PBE0-D3(BJ)/SMD//B3LYP-D4 with no outer waters and a literature proton hydration energy predicts that the acid dissociation [Hg(NO3)(H2O)5]⁺ ⇌ [Hg(NO3)(OH)(H2O)2] + 2 H2O + H⁺ in water (ligand, in any protonation state: nitrate) (remark: the same calculation in ωB97M-V/SMD missed its lab check; the method's mean absolute error on like measurements is 4.1 log units) has a pKa at 25 °C of -1.7.
transition-state theory on r2SCAN+rVV10 with PBEsol's prefactor gives an isolated Co adatom on Cu(111) with 25% Mn in the top layer (remark: not checked against measurements; the added element's arrangement is assumed; the prefactor is assumed, and may be tenfold off) a rate per path of exchange with a surface atom (25 °C) of 0.00024 s⁻¹, a rate per path of exchange with a surface atom (100 °C) of 0.42 s⁻¹, a rate per path of exchange with a surface atom (250 °C) of 2100 s⁻¹ and a rate per path of exchange with a surface atom (400 °C) of 230000 s⁻¹.
r2SCAN+rVV10//rev-vdW-DF2 gives the reaction MoH2Cp2(g) + 9 O2(g) → Mo(s) + 8 CO2(g) + 2 CO(g) + 6 H2(g) (remark: this method missed its lab check, putting depositions too far uphill) an electronic reaction energy of -33.15 eV, a reaction free energy with each gas at 1 bar (200 °C) of -37.42 eV, a reaction free energy with each gas at 1 bar (300 °C) of -38.16 eV and a reaction free energy with each gas at 1 bar (400 °C) of -38.91 eV.
r2SCAN ΔSCF on r2SCAN+rVV10 geometries gives a surface O atom (bonded to Si, and to O of the adsorbate; 1.3 Å below the adsorbate-free surface's top heavy atom) beside adsorbed atomic O on SiO2(101) (α-cristobalite) with 4.9 Si-H per nm² (coverage 0.61 per nm²) (remark: its lab check passed, but had no case like this; at best metastable, as a reacted form is lower; a bond of the surface opens) an initial-state part of the O 1s shift (relative to the substrate's own line) of 1.52 eV.
HSE06 gives Be migration by the vacancy mechanism in zinc-blende ZnS [F-43m] (path: the lowest for long-range travel, on Zn's site, paired with a vacancy of Zn, charge -2) (remark: not checked against measurements) a migration barrier of 1.69 eV, a migration volume (positive if pressure raises the barrier) of 6.0 Å³, a slope of the migration barrier with tensile biaxial strain in the (001) plane (minimum over orientations) of -61 meV/%, a slope of the migration barrier with tensile biaxial strain in the (001) plane (maximum over orientations) of 15 meV/%, a slope of the migration barrier with tensile strain under uniaxial stress along [110] (minimum over orientations) of -48 meV/% and a slope of the migration barrier with tensile strain under uniaxial stress along [110] (maximum over orientations) of 22 meV/%.
rev-vdW-DF2 predicts that gaseous Cd2Br4, the dimer of CdBr2 (from the crystal with space group R-3m, 1 formula unit per primitive cell) has a dipole moment of 0.00 D and a lowest harmonic wavenumber of 12 cm-1.
RPBE//rev-vdW-DF2 predicts that CH2 adsorbed on Rh(111) with an F precoverage of 11.9 nm⁻² (1.01 nm² cell) (remark: the same calculation in rev-vdW-DF2 missed its lab check on clean surfaces) has a formation energy (against CH4(g) and H2(g)) of 1.71 eV and a change in adsorption energy from the clean surface (positive if weaker) of 0.52 eV.
r2SCAN on r2SCAN+rVV10 geometries predicts that one H2 molecule in non-crystalline GeSe2 (remark: not checked against measurements; a learned potential made the glass) has a barrier to permeation (highest point of the easiest path through the glass, relative to the free gas, median over 5 cells) of 0.38 eV and a barrier to diffusion (highest point of the easiest path through the glass, relative to the lowest site, median over 5 cells) of 0.42 eV.